Computed values

* bare m-ZrO2(-111) surface, ordered monolayer of the carboxylic acid C19H38O2 (R-COOH → RCOO* + H*, R = octadecyl, H* on a surface anion), surface density 2.25 molecules per nm², 1 in each cell: rev-vdW-DF2 (remark: this kind of calculation missed its lab check) monolayer thickness (top atom of the uncoated surface to top atom of the molecules, excluding H) 10.5 Å
* the sublimation 1/2 Mg2(thd)2(dmamp)2(s) → MgC17H33NO3(g), molecular crystal, space group P-1, 1 formula unit per primitive cell: PBE0-D4//rev-vdW-DF2 (remark: the same calculation in rev-vdW-DF2 missed its lab check on differences between like compounds) static sublimation energy without vibrational contributions 192.7 kJ/mol, latent heat of sublimation at 298 K, estimated by subtracting 2RT from the static energy 187.7 kJ/mol
* NiSi (nickel monosilicide) in Pnma, molybdenum substitutional on nickel (Mo_Ni): PBEsol + defect scattering theory (remark: not checked against measurements) orientationally averaged specific residual resistivity (dilute limit) 24.6 μΩ cm per at.%
* SiO2(101) (α-cristobalite, single SiOH: 4.9 nm⁻²), N atom (in C4H12N2Sn; bonded to 2 C and Sn; accepting an H bond from O) of the adsorbed product of the step O-Sn(NMe2)3* + H → O-Sn(NMe2)2* + HNMe2 (earlier: Sn(NMe2)4 binds at O-H and loses NMe2 as HNMe2), at a coverage of 0.61/nm²: r2SCAN+rVV10 (remark: the product may have lower forms) internuclear distance of the nitrogen-carbon bond 1.46 Å, internuclear distance of the nitrogen-tin bond 2.14 Å, accepted H-bond length (H···acceptor, O donor) 1.60 Å, height above the topmost non-hydrogen atom of the adsorbate-free surface 1.8 Å
* NMe3 adsorbed on amorphous HfO2 with 6.7 OH per nm², intact molecule, surface coverage 0.84 nm^-2: HSE06-D3//r2SCAN+rVV10 (remark: not checked against measurements; one small patch, and a learned potential made the glass) E_slab+ads − E_slab − E_ads,free -1.22 eV
* clean tungsten (110) surface, reaction [C5H7O2]* + MoOF4 → F* + [C5H7O2]MoOF3* at a full inhibitor layer of acetylacetone (enol) (bound by Hacac → C5H7O2* + ½ H2; 2.7 per nm²), lateral cell area 1.48 nm², under 10 Pa of gas: transition-state theory on rev-vdW-DF2//r2SCAN+rVV10 (remark: not checked against measurements; an unconfirmed saddle; the adsorbed precursor is ionized, so this holds only at about one per cell; the product can fall back, so it assumes a further step that takes 1 s; with estimated vibrations) common logarithm of the net per-site reaction rate in s⁻¹ at 250 °C, competition from other reactions ignored -15.1, common logarithm of the net per-site reaction rate in s⁻¹ at 400 °C, competition from other reactions ignored -14.8, common logarithm of the net per-site reaction rate in s⁻¹ at 550 °C, competition from other reactions ignored -14.6
* gaseous BiMe2, name: dimethylbismuth: CCSD(T)//ωB97X-D3(BJ) adiabatic IE 7.14 eV
* ordered In0.75Al0.25As in P-43m, molybdenum interstitial (Mo_i), ordered phase of the alloy: r2SCAN+rVV10 with HSE06 band edges (remark: a lower state may be missing; a further charge may be stable) lowest stable charge state 0.00 e
* amorphous In2O3, In atom (bonded to 6 O; 3.72 Å from the defect) at an O vacancy holding one H (charge +1; as H on metal; the missing O was bonded to 3 In; nearest metals In at 2.0 Å, In at 2.2 Å, In at 2.5 Å, In at 3.2 Å and In at 3.7 Å): DFT-r2SCAN (remark: not checked against measurements; a learned potential made the glass; without the cell's charged background, about 0.2 eV higher per unit of positive charge; with the core hole its sign may differ) In 1s BE shift (initial state only) vs. mean In BE of the defect-free film -0.03 eV, initial-state contribution to the In 1s binding energy shift, referenced to the same atom with no defect present 0.09 eV
* H2PO4⁻-mediated hydrolysis of the Si–O linkage in the SiO2 model compound Si(OH)F2-OSiH3 under aqueous conditions, 1 M etchant, 3 more waters treated explicitly, associative channel: LC-ωPBE-D3(BJ)/SMD//B3LYP-D4 (remark: this method missed its lab check) effective activation Gibbs energy at 25 °C (maximum rise above the lowest preceding minimum, reactants included) 38.6 kJ/mol, decadic logarithm of the Eyring–Polanyi rate per bond in s⁻¹ at 25 °C with etchant at 1 mol dm⁻³ 6.0
* aqueous cleavage of the Si-O bond of SiH(SiH3)2-OH (a cluster model of silicon) by HF2⁻, 1 M etchant, 3 more waters treated explicitly, associative channel: PBE0-D3(BJ)/SMD//B3LYP-D4 (remark: this method missed its lab check) ΔG(separated reactants → reactant complex) at 25 °C 18.8 kJ/mol, ΔG_TS1 vs. isolated reactants (Si–F bond making plus 2 H transfers, T = 25 °C) 56.3 kJ/mol, ΔGIM relative to the sum of the isolated reactants (adduct intermediate, T = 25 °C) 40.2 kJ/mol, relative Gibbs energy of TS2 at 25 °C (Si-O cleavage and 2 H transfers, separated reactants set to zero) 48.5 kJ/mol, relative Gibbs energy of the post-reaction complex (25 °C, separated reactants as zero) 12.4 kJ/mol
* Co(CO)3(NO)* on Si-terminated CoSi2(111) precovered by CO* at 3.6 nm⁻², A = 1.12 nm²: r2SCAN+rVV10//rev-vdW-DF2 (remark: the same calculation in rev-vdW-DF2 missed its lab check on clean surfaces) chemisorption or physisorption energy (negative if bound) -0.51 eV, coverage-induced change in adsorption energy from the clean surface (positive if weaker) -0.05 eV
* amorphous InGaZnO4 of low density (5.53 g/cm³), In atom (neighbours O at 2.09, 2.12, 2.22 and 2.32 Å; H at 2.13 Å; nearest metal Zn at 3.00 Å; 2.13 Å from the defect) with the most spin in its sphere at an O vacancy holding one H (charge 0; as H on metal; the missing O was bonded to 1 In and 2 Ga; nearest metals Ga at 1.7 Å, In at 2.3 Å, Ga at 2.5 Å, Ga at 3.5 Å and Zn at 3.6 Å): DFT-r2SCAN (remark: a learned potential made the glass; it may ionize in a larger cell; this form is never the stable one in HSE06) s contribution to the local spin moment in the PAW sphere 0.109 electrons, p-orbital spin population in the atom's PAW sphere 0.059 electrons, d-projected spin population within the atomic PAW sphere 0.007 electrons
* H/O/TiN(111) with a full O layer on the next-layer N sites and an H:O ratio of 1:3, H sitting on O, reaction O-H* + HfCl4 → O-HfCl3* + HCl, lateral cell area 0.93 nm², under 10 Pa of gas: transition-state theory on r2SCAN+rVV10 (remark: this method missed its lab check on sticking probabilities; a higher saddle may lie on the way; includes a surface proton's move; other bonds change too) common logarithm of the net per-site reaction rate in s⁻¹ at 150 °C, competition from other reactions ignored 4.2, common logarithm of the net per-site reaction rate in s⁻¹ at 250 °C, competition from other reactions ignored 4.1, common logarithm of the net per-site reaction rate in s⁻¹ at 350 °C, competition from other reactions ignored 4.1, common logarithm of the net per-site reaction rate in s⁻¹ at 450 °C, competition from other reactions ignored 4.0
* gas-phase reaction e + NbO(NH2) → Nb(NH2) + O⁺ + 2e: r2SCAN-D4//ωB97X-D3(BJ) (remark: not checked against measurements) thermodynamic threshold (T = 0 K) 21.01 eV
* reaction SiOF(OH)(g) + e⁻ → SiF(OH)⁻(g) + O(g): CCSD(T)//ωB97X-D3(BJ) (remark: not checked against measurements) thermodynamic threshold (T = 0 K) 5.57 eV